Simulation summary

Compound & Symmetry & System & Functional & Work function [eV] \\
\hline
NbP & I41md & (110) surface, 3.5 Å film & PBE & 4.41 \\